Calculated properties

gas-phase reaction Si(CH3)3(OH) → Si(CH2)(CH3)2(OH) + H by ωB97M-V//PBE0-D3(BJ) (remark: not checked against measurements) -> reaction enthalpy at 298 K 424.1 kJ/mol
gas-phase reaction SeH(NHtBu) → Se + tBuNH2 by r2SCAN-D4//PBE0-D3(BJ) (remark: not checked against measurements) -> reaction enthalpy at 298 K 123.6 kJ/mol
gas-phase reaction Ru(dmpd)2 + H2 → Ru(dmpd)H + Hdmpd, dmpd: 2,4-dimethylpentadienyl by ωB97M-V//PBE0-D3(BJ) (remark: not checked against measurements) -> reaction enthalpy at 298 K 222.3 kJ/mol, Gibbs energy of reaction at 298 K and 1 bar 186 kJ/mol, Gibbs energy of reaction at 500 K and 1 bar 163 kJ/mol, Gibbs energy of reaction at 700 K and 1 bar 142 kJ/mol
gas-phase reaction ScCp2Cl → ScCpCl + Cp by r2SCAN-D4//PBE0-D3(BJ) (remark: not checked against measurements) -> reaction enthalpy at 298 K 398.6 kJ/mol
gas-phase reaction InH2(NiPr2) → InH2(NHiPr) + propene by ωB97M-V//PBE0-D3(BJ) (remark: not checked against measurements) -> reaction enthalpy at 298 K 64.3 kJ/mol, Gibbs energy of reaction at 298 K and 1 bar 7 kJ/mol, Gibbs energy of reaction at 500 K and 1 bar -32 kJ/mol, Gibbs energy of reaction at 700 K and 1 bar -72 kJ/mol
gas-phase ligand exchange Cu(Me-amd) + SiH2Cl2 → CuCl + SiH2ClN(C(CH3)(NCH3))(CH3), Me-amd: N,N'-dimethylacetamidinate by PBE0-D3(BJ)//ωB97X-D3(BJ) (remark: not checked against measurements) -> reaction enthalpy at 298 K -65.7 kJ/mol
gas-phase formation of Mo(SiCl$_3$)Cl$_4$ and HCl from MoCl$_5$ and SiHCl$_3$ by silylation by PBE0-D3(BJ)//ωB97X-D3(BJ) (remark: not checked against measurements) -> reaction enthalpy at 298 K 40.1 kJ/mol
the gas-phase reaction cymene → cyclo[C(C(CH3)2)CHCHC(CH3)CHCH] + H, cymene: p-cymene by r2SCAN+rVV10//PBE0-D3(BJ) (remark: not checked against measurements) -> reaction enthalpy at 298 K 332.5 kJ/mol
the gas-phase protolysis TaI5 + HCl → TaClI4 + HI by PW6B95-D3(BJ)//ωB97X-D3(BJ) (remark: the same calculation in ωB97M-V missed its lab check on transition metals' reaction enthalpies) -> reaction enthalpy at 298 K -10.9 kJ/mol
gas-phase reaction WHCl3 → WCl2 + HCl by ωB97M(2)//PBE0-D3(BJ) (remark: not checked against measurements; a ground state's spin is unsure) -> reaction enthalpy at 298 K 276.8 kJ/mol
the gas-phase reaction PbEt2 → PbHEt + C2H4 by PBE0-D3(BJ) (remark: not checked against measurements) -> reaction enthalpy at 298 K 114.6 kJ/mol, reaction entropy at 298 K and 1 bar 153 J/(mol K)
gas-phase ligand exchange between PtF$_6$ and BH$_3$ to form PtHF$_5$ and BH$_2$F by ωB97M-V//ωB97X-D3(BJ) (remark: not checked against measurements; a species has a lower, rearranged form; strong spin-orbit coupling is left out) -> reaction enthalpy at 298 K -259.9 kJ/mol, Gibbs energy of reaction at 100 °C and 1 bar -280.2 kJ/mol, Gibbs energy of reaction at 200 °C and 1 bar -285.3 kJ/mol, Gibbs energy of reaction at 300 °C and 1 bar -290.3 kJ/mol, Gibbs energy of reaction at 400 °C and 1 bar -295.2 kJ/mol